Relaxed structures from a DFT study of interstitial F at the As core of the 30° Shockley partial in GaAs (F-43m)

They can include metastable forms and reference structures, such as a clean host or a free molecule. Learned potentials proposed many of the starting structures, and made any amorphous part.

The defect in the dipole's cell (As288FGa288, charge -2, net moment 0.7 μB), relaxed in r2SCAN:
577
Lattice="21.4436 -19.6645 0.9696 20.3312 19.6645 -0.8532 0 0 16.0337" pbc="T T T"
As 12.495 9.405 -0.362
Ga 28.725 10.229 -0.286
As 17.196 6.129 -0.183
As 24.153 6.123 -0.152
Ga 26.458 6.939 -0.206
As 19.491 9.393 -0.161
As 26.429 9.39 -0.208
Ga 14.828 10.214 -0.232
Ga 21.806 10.208 -0.155
As 14.857 12.676 -0.205
As 21.915 2.85 -0.072
Ga 17.256 3.676 -0.116
Ga 24.218 3.67 -0.099
Ga 19.514 6.939 -0.15
As 21.808 12.662 -0.119
Ga 17.188 13.487 -0.129
Ga 24.118 13.48 -0.147
As 24.139 15.932 -0.069
Ga 15.187 0.403 0.042
Ga 22.027 0.398 0.042
As 17.252 15.943 -0.04
Ga 19.582 16.776 -0.012
As 12.936 -0.453 0.092
Ga 26.862 -2.859 0.232
Ga 12.981 -2.905 0.277
As 31.645 -3.583 0.392
Ga 10.731 -6.292 0.462
Ga 31.626 -6.065 0.494
As 10.75 -3.886 0.458
As 8.395 -7.004 0.596
Ga 6.104 -2.898 0.731
Ga 34 -2.808 0.866
As 6.132 -0.432 0.915
Ga 3.896 0.436 0.985
As 41.208 -0.426 1.114
Ga 38.925 0.411 1.168
As 4.214 2.88 1.204
As 34.165 -0.365 1.282
Ga 6.582 3.673 1.271
As 6.638 6.135 1.373
Ga 34.489 3.747 1.504
As 34.528 6.189 1.533
Ga 8.984 6.925 1.554
Ga 11.329 10.253 1.617
As 11.425 2.797 1.684
As 32.189 2.996 1.673
As 13.688 6.125 1.72
Ga 29.91 6.999 1.671
As 29.893 9.436 1.694
As 9.564 -0.625 1.77
Ga 13.735 3.665 1.802
Ga 27.68 3.68 1.847
As 27.623 6.136 1.789
Ga 16.014 6.941 1.806
As 16.002 9.4 1.786
As 22.963 9.389 1.845
Ga 18.326 10.212 1.841
Ga 25.273 10.204 1.806
As 25.266 12.653 1.838
As 30.043 -0.407 1.948
As 18.435 2.854 1.911
As 25.384 2.856 1.908
Ga 20.744 3.669 1.921
As 20.681 6.122 1.862
Ga 22.992 6.937 1.853
As 18.342 12.668 1.877
Ga 20.662 13.487 1.897
As 23.223 -0.422 2.042
Ga 25.522 0.402 2.004
As 20.711 15.942 1.983
Ga 23.029 16.774 1.967
As 16.276 -0.419 2.097
Ga 11.758 0.378 2.054
Ga 18.571 0.405 2.061
As 18.726 -16.79 2.209
Ga 21.04 -15.96 2.176
As 21.046 -3.688 2.184
Ga 16.407 -2.87 2.208
Ga 23.357 -2.873 2.187
As 21.107 -13.504 2.251
Ga 16.501 -12.671 2.31
Ga 23.43 -12.687 2.263
As 16.505 -10.222 2.331
As 23.452 -10.23 2.287
Ga 18.814 -9.408 2.287
Ga 25.778 -9.418 2.333
As 18.793 -6.956 2.268
As 25.77 -6.959 2.304
Ga 14.158 -6.157 2.344
Ga 21.104 -6.141 2.253
As 14.116 -3.707 2.292
As 28.053 -3.678 2.279
Ga 30.373 -2.82 2.319
Ga 28.096 -6.135 2.374
Ga 9.558 -3.006 2.401
Ga 32.17 0.655 2.374
As 30.451 -10.26 2.48
Ga 11.879 -9.44 2.46
As 11.865 -7.002 2.483
As 32.795 -6.934 2.534
Ga 7.239 -6.198 2.619
As 7.254 -3.759 2.679
Ga 35.136 -6.15 2.758
As 35.193 -3.692 2.847
Ga 7.492 0.4 2.798
Ga 37.547 -2.89 2.944
As 2.822 -0.427 2.992
Ga 0.542 0.417 3.046
As 37.787 -0.436 3.155
Ga 35.506 0.367 3.249
As 7.792 2.821 3.269
As 35.615 2.856 3.46
Ga 10.169 3.576 3.617
As 10.164 6.066 3.59
Ga 33.381 6.989 3.558
As 12.496 9.404 3.648
Ga 31.083 3.848 3.688
As 31.051 6.263 3.679
Ga 12.491 6.927 3.7
Ga 28.739 10.227 3.72
As 14.93 2.85 3.848
As 28.841 2.863 3.839
As 17.191 6.123 3.826
Ga 26.465 6.95 3.8
As 19.492 9.393 3.847
As 26.434 9.4 3.799
Ga 14.827 10.219 3.778
As 14.85 12.683 3.807
As 21.92 2.852 3.933
Ga 17.252 3.668 3.897
Ga 24.22 3.671 3.908
As 24.161 6.125 3.854
Ga 19.511 6.938 3.86
Ga 21.809 10.211 3.854
As 21.82 12.667 3.888
Ga 17.181 13.489 3.885
Ga 24.135 13.489 3.862
As 24.184 15.944 3.938
Ga 22.063 0.401 4.036
Ga 28.913 0.381 3.973
As 17.237 15.944 3.98
Ga 19.566 16.775 4.003
As 19.772 -0.42 4.053
As 26.628 -0.422 4.052
Ga 15.062 0.404 4.075
As 22.18 -16.786 4.173
Ga 17.577 -15.965 4.231
Ga 24.514 -15.961 4.188
As 17.58 -3.693 4.208
As 24.532 -3.694 4.215
Ga 19.88 -2.871 4.179
Ga 26.849 -2.867 4.249
As 12.748 -0.444 4.17
As 17.64 -13.506 4.298
As 24.586 -13.503 4.27
Ga 19.952 -12.686 4.264
Ga 26.922 -12.696 4.338
As 19.967 -10.229 4.289
Ga 15.352 -9.413 4.346
Ga 22.285 -9.414 4.288
As 15.331 -6.966 4.333
As 22.268 -6.959 4.267
Ga 17.634 -6.143 4.273
Ga 24.589 -6.147 4.292
Ga 12.945 -2.89 4.29
As 13.052 -10.242 4.432
As 26.953 -10.231 4.35
As 29.3 -6.935 4.404
As 31.661 -3.583 4.397
Ga 29.288 -9.411 4.459
Ga 10.678 -6.149 4.477
Ga 31.631 -6.066 4.5
As 10.646 -3.681 4.481
As 8.388 -6.994 4.607
Ga 6.174 -2.9 4.735
Ga 34.039 -2.847 4.858
As 6.405 -0.441 4.865
Ga 32.253 0.65 4.858
Ga 4.087 0.406 4.955
As 41.155 -0.426 5.144
Ga 38.868 0.413 5.21
As 4.248 2.866 5.205
As 34.375 -0.431 5.277
Ga 6.604 3.657 5.279
As 6.65 6.125 5.372
Ga 34.51 3.754 5.484
As 34.535 6.194 5.542
As 32.227 2.976 5.636
Ga 8.991 6.921 5.56
Ga 11.329 10.254 5.625
As 11.392 2.782 5.715
As 13.679 6.111 5.734
Ga 29.904 7.008 5.71
As 29.892 9.443 5.716
Ga 13.722 3.646 5.821
Ga 27.67 3.685 5.826
As 27.618 6.14 5.798
Ga 16.008 6.935 5.815
As 16.001 9.395 5.792
Ga 18.326 10.209 5.849
Ga 25.272 10.202 5.816
As 30.241 -0.35 5.942
As 18.443 2.856 5.917
As 25.376 2.856 5.918
Ga 20.75 3.67 5.928
As 20.684 6.123 5.869
Ga 22.995 6.936 5.858
As 22.963 9.388 5.853
As 25.262 12.649 5.854
As 18.347 12.665 5.882
Ga 20.667 13.488 5.902
As 16.319 -0.424 6.045
Ga 18.603 0.406 6.033
Ga 25.483 0.402 6.043
As 20.723 15.943 5.981
Ga 23.043 16.781 5.963
As 23.195 -0.424 6.07
As 18.715 -16.788 6.221
Ga 21.034 -15.961 6.19
As 21.041 -3.689 6.199
Ga 16.414 -2.875 6.202
Ga 23.352 -2.874 6.2
Ga 11.643 0.375 6.237
As 21.104 -13.504 6.261
Ga 16.505 -12.667 6.317
Ga 23.427 -12.684 6.274
As 16.506 -10.218 6.344
As 23.453 -10.226 6.295
Ga 18.814 -9.406 6.299
Ga 25.781 -9.413 6.343
As 18.79 -6.954 6.283
As 25.778 -6.952 6.311
Ga 14.165 -6.163 6.339
Ga 21.101 -6.141 6.265
As 14.126 -3.714 6.275
As 28.076 -3.659 6.283
Ga 30.401 -2.784 6.317
Ga 11.88 -9.446 6.437
As 11.871 -7.01 6.429
Ga 28.107 -6.122 6.38
As 30.453 -10.264 6.487
As 32.791 -6.934 6.544
Ga 7.232 -6.203 6.638
Ga 9.533 -3.021 6.597
As 7.228 -3.77 6.729
Ga 35.131 -6.148 6.778
As 35.177 -3.689 6.882
As 2.887 -0.421 6.942
Ga 37.527 -2.879 6.964
Ga 0.598 0.415 7.007
Ga 7.327 0.392 7.028
As 9.538 -0.629 7.171
As 37.701 -0.419 7.204
Ga 35.408 0.444 7.335
As 7.762 2.825 7.301
As 35.598 2.902 7.48
Ga 10.151 3.583 7.649
As 10.157 6.071 7.604
Ga 33.373 6.996 7.566
Ga 31.085 3.73 7.674
As 31.071 6.182 7.677
Ga 12.486 6.929 7.71
As 12.496 9.405 7.655
Ga 28.725 10.233 7.733
As 28.813 2.887 7.837
As 17.199 6.133 7.834
Ga 26.459 6.941 7.811
As 26.43 9.391 7.81
Ga 14.829 10.214 7.786
As 14.858 12.676 7.812
Ga 29 0.442 7.908
As 14.954 2.852 7.855
As 21.916 2.851 7.946
Ga 17.262 3.68 7.901
Ga 24.219 3.671 7.919
As 24.154 6.124 7.865
Ga 19.517 6.942 7.867
As 19.493 9.396 7.856
Ga 21.808 10.211 7.863
As 21.813 12.664 7.899
Ga 17.189 13.488 7.888
Ga 24.123 13.488 7.873
As 26.701 -0.409 8.028
As 17.253 15.943 7.976
As 24.152 15.937 7.951
Ga 19.584 16.776 8.003
As 12.995 -0.457 8.125
As 19.73 -0.417 8.076
Ga 15.23 0.412 8.052
Ga 22.029 0.398 8.059
As 22.195 -16.788 8.174
Ga 17.578 -15.96 8.246
Ga 24.53 -15.969 8.191
As 17.564 -3.687 8.222
As 24.542 -3.686 8.221
Ga 19.867 -2.868 8.19
Ga 26.861 -2.859 8.249
As 17.64 -13.502 8.308
As 24.593 -13.509 8.27
Ga 19.952 -12.684 8.274
Ga 26.931 -12.706 8.342
As 19.971 -10.228 8.297
Ga 22.288 -9.412 8.296
As 15.316 -6.961 8.347
As 22.274 -6.956 8.274
Ga 17.621 -6.139 8.285
Ga 24.595 -6.142 8.298
Ga 12.988 -2.914 8.291
As 13.031 -10.221 8.444
As 26.955 -10.238 8.356
Ga 15.34 -9.411 8.357
As 29.297 -6.936 8.413
As 31.645 -3.584 8.408
Ga 29.287 -9.412 8.465
Ga 10.736 -6.303 8.477
Ga 31.625 -6.066 8.51
As 10.762 -3.901 8.475
As 8.396 -7.001 8.617
Ga 6.108 -2.847 8.749
Ga 34 -2.809 8.882
Ga 3.988 0.403 9.001
As 6.243 -0.416 9.052
As 41.215 -0.425 9.118
Ga 38.93 0.411 9.177
As 4.226 2.864 9.224
As 34.163 -0.365 9.297
Ga 6.587 3.659 9.295
As 6.644 6.127 9.39
Ga 34.488 3.748 9.521
As 34.528 6.189 9.551
Ga 8.987 6.927 9.572
Ga 11.33 10.255 9.633
As 9.632 -0.614 9.652
As 11.431 2.795 9.712
As 32.189 2.996 9.69
As 13.692 6.127 9.738
Ga 29.91 7 9.688
As 29.894 9.438 9.712
Ga 13.736 3.666 9.821
As 27.624 6.137 9.806
Ga 16.016 6.943 9.823
As 16.004 9.401 9.803
Ga 25.276 10.212 9.824
As 18.436 2.857 9.929
As 25.384 2.856 9.926
Ga 20.746 3.671 9.938
Ga 27.68 3.681 9.865
As 20.683 6.124 9.879
Ga 22.994 6.94 9.87
As 22.967 9.393 9.862
Ga 18.327 10.213 9.858
As 18.343 12.669 9.894
As 25.274 12.661 9.856
Ga 20.662 13.489 9.913
As 30.043 -0.407 9.965
Ga 25.521 0.403 10.022
As 20.712 15.943 9.999
Ga 23.028 16.78 9.981
As 16.284 -0.414 10.121
As 23.222 -0.421 10.061
Ga 11.786 0.37 10.066
Ga 18.578 0.407 10.081
As 18.728 -16.79 10.224
Ga 21.043 -15.962 10.191
As 21.045 -3.687 10.202
Ga 16.407 -2.866 10.226
Ga 23.357 -2.872 10.205
As 21.109 -13.505 10.266
Ga 16.5 -12.67 10.327
Ga 23.432 -12.689 10.277
As 16.504 -10.221 10.348
As 23.452 -10.231 10.302
Ga 18.814 -9.407 10.304
Ga 25.779 -9.419 10.347
As 18.792 -6.955 10.286
As 25.77 -6.96 10.319
Ga 21.104 -6.14 10.27
As 14.117 -3.704 10.314
As 28.053 -3.678 10.296
Ga 30.373 -2.82 10.336
Ga 14.157 -6.154 10.363
Ga 28.096 -6.135 10.391
Ga 9.57 -2.965 10.396
Ga 32.17 0.655 10.391
As 30.452 -10.258 10.495
Ga 11.879 -9.435 10.481
As 11.864 -6.995 10.508
As 32.796 -6.932 10.55
Ga 7.245 -6.173 10.64
As 7.262 -3.735 10.692
Ga 35.137 -6.149 10.774
As 35.193 -3.691 10.863
Ga 37.548 -2.889 10.959
As 2.819 -0.421 10.986
Ga 0.543 0.417 11.049
Ga 7.833 0.411 11.127
As 37.788 -0.436 11.165
Ga 35.507 0.366 11.262
As 7.811 2.866 11.299
As 35.615 2.856 11.476
Ga 10.171 3.598 11.639
As 10.176 6.084 11.605
Ga 33.38 6.992 11.576
Ga 31.084 3.849 11.705
As 31.052 6.263 11.695
Ga 12.497 6.939 11.716
As 12.501 9.413 11.665
Ga 28.74 10.233 11.737
As 17.191 6.124 11.844
Ga 26.466 6.953 11.816
As 26.436 9.403 11.816
Ga 14.83 10.224 11.795
As 14.851 12.686 11.824
As 14.927 2.852 11.869
As 28.841 2.863 11.855
Ga 17.248 3.668 11.914
Ga 24.22 3.672 11.925
As 24.162 6.126 11.871
Ga 19.51 6.938 11.877
As 19.492 9.393 11.864
Ga 21.808 10.211 11.87
As 21.819 12.666 11.905
Ga 17.182 13.491 11.901
Ga 24.132 13.491 11.876
Ga 28.914 0.381 11.99
As 21.92 2.853 11.951
As 17.236 15.946 11.996
As 24.18 15.944 11.952
Ga 19.564 16.777 12.017
As 19.769 -0.419 12.077
As 26.629 -0.422 12.069
Ga 15.054 0.404 12.096
Ga 22.062 0.402 12.057
As 22.181 -16.786 12.188
Ga 17.577 -15.966 12.246
Ga 24.516 -15.961 12.197
As 17.578 -3.69 12.228
As 24.533 -3.694 12.232
Ga 19.879 -2.87 12.197
As 12.745 -0.437 12.189
As 17.641 -13.507 12.313
As 24.587 -13.503 12.282
Ga 19.953 -12.686 12.279
Ga 26.923 -12.694 12.349
As 19.968 -10.229 12.305
Ga 22.286 -9.414 12.303
As 22.269 -6.959 12.283
Ga 17.632 -6.141 12.291
Ga 24.59 -6.148 12.308
Ga 12.94 -2.878 12.309
Ga 26.85 -2.867 12.266
F 9.282 0.045 12.336
As 26.954 -10.229 12.365
Ga 15.352 -9.41 12.364
As 15.33 -6.964 12.352
As 29.301 -6.934 12.42
As 31.661 -3.582 12.413
As 13.052 -10.239 12.451
Ga 29.288 -9.409 12.474
Ga 10.674 -6.119 12.496
Ga 31.631 -6.065 12.516
As 10.634 -3.646 12.496
As 8.391 -6.987 12.623
Ga 6.163 -2.883 12.749
Ga 34.04 -2.846 12.875
As 6.302 -0.428 12.897
Ga 32.255 0.65 12.875
Ga 4.026 0.42 12.974
As 41.15 -0.424 13.15
Ga 38.865 0.412 13.222
As 4.24 2.876 13.221
As 34.378 -0.431 13.292
Ga 6.601 3.675 13.293
As 6.646 6.138 13.39
Ga 34.51 3.753 13.5
As 34.537 6.193 13.558
Ga 8.991 6.928 13.572
Ga 11.329 10.257 13.642
As 11.382 2.795 13.724
As 32.228 2.976 13.653
As 13.679 6.113 13.75
Ga 29.904 7.009 13.726
As 29.892 9.444 13.731
Ga 13.711 3.646 13.84
Ga 27.671 3.686 13.842
As 27.619 6.141 13.814
Ga 16.006 6.935 13.832
As 16 9.396 13.808
Ga 25.271 10.202 13.833
As 18.44 2.855 13.934
As 25.377 2.856 13.935
Ga 20.748 3.669 13.945
As 20.683 6.122 13.886
Ga 22.994 6.936 13.875
As 22.963 9.387 13.869
Ga 18.325 10.209 13.865
As 25.261 12.649 13.868
As 18.345 12.665 13.898
Ga 20.665 13.487 13.917
As 30.242 -0.35 13.958
As 20.717 15.942 13.998
Ga 23.033 16.782 13.974
As 16.302 -0.422 14.072
As 23.195 -0.424 14.088
Ga 18.591 0.405 14.055
Ga 25.484 0.402 14.06
As 18.713 -16.788 14.237
Ga 21.031 -15.96 14.202
As 21.042 -3.689 14.216
Ga 16.408 -2.872 14.22
Ga 23.352 -2.875 14.217
Ga 11.552 0.381 14.215
As 21.104 -13.503 14.276
Ga 16.506 -12.667 14.333
Ga 23.427 -12.682 14.286
As 23.453 -10.225 14.31
Ga 18.815 -9.406 14.315
As 18.79 -6.954 14.299
As 25.779 -6.951 14.327
Ga 21.102 -6.141 14.282
As 14.118 -3.71 14.294
As 28.077 -3.659 14.3
Ga 30.402 -2.783 14.334
As 16.507 -10.218 14.36
Ga 25.781 -9.412 14.357
As 11.865 -6.997 14.445
Ga 14.162 -6.158 14.358
Ga 28.108 -6.121 14.397
As 30.453 -10.258 14.504
Ga 11.878 -9.436 14.454
As 32.792 -6.931 14.562
Ga 9.52 -2.979 14.62
Ga 7.232 -6.202 14.652
As 7.226 -3.767 14.735
Ga 35.131 -6.146 14.795
As 35.177 -3.688 14.899
Ga 37.527 -2.878 14.981
As 2.84 -0.416 14.958
Ga 0.562 0.418 15.027
Ga 7.296 0.406 14.984
As 37.703 -0.418 15.222
As 9.483 -0.599 15.267
As 7.745 2.829 15.312
Ga 35.41 0.443 15.352
As 35.598 2.901 15.496
As 10.153 6.074 15.618
Ga 33.374 6.995 15.581
Ga 10.137 3.588 15.653
Ga 31.086 3.73 15.69
As 31.071 6.182 15.693
Ga 12.484 6.929 15.724
Ga 29.001 0.442 15.924
As 14.946 2.847 15.871
As 28.814 2.887 15.853
As 26.702 -0.41 16.045
As 19.727 -0.418 16.093
As 22.186 -16.785 16.19
Ga 24.519 -15.958 16.199
As 17.563 -3.688 16.237
As 24.543 -3.687 16.237
Ga 19.866 -2.869 16.206
Ga 17.578 -15.96 16.263
As 17.64 -13.503 16.325
As 24.588 -13.501 16.287
Ga 19.953 -12.685 16.29
As 19.972 -10.229 16.314
Ga 22.289 -9.412 16.313
As 22.275 -6.957 16.291
Ga 17.621 -6.14 16.301
Ga 24.596 -6.142 16.315
Ga 26.926 -12.697 16.356
As 26.953 -10.231 16.374
Ga 15.34 -9.411 16.373
As 15.316 -6.962 16.362
As 29.297 -6.935 16.431
As 13.031 -10.221 16.457
Ga 29.287 -9.41 16.482
